Computed values

Q: What does r2SCAN give for an O atom (bonded to 2 In, 1 Ga and 1 Zn; to 2 In and 1 Ga without the defect; 3.43 Å from the defect) at an O vacancy holding two H (charge +2; as one H on metal and a hydroxyl; the missing O was bonded to 2 Ga and 1 Zn; nearest metals Ga at 1.7 Å, Ga at 1.9 Å, In at 4.0 Å, Ga at 4.0 Å and Zn at 4.2 Å) in amorphous InGaZnO4 of low density (5.24 g/cm³) (remark: not checked against measurements; a learned potential made the glass; without the cell's charged background, about 0.2 eV higher per unit of positive charge; with the core hole its sign may differ)?
A: The initial-state O 1s core-level shift (CLS) from the mean O binding energy in the defect-free film is 0.34 eV and the O 1s binding energy shift in the initial-state approximation, relative to the same atom without the defect is 0.65 eV.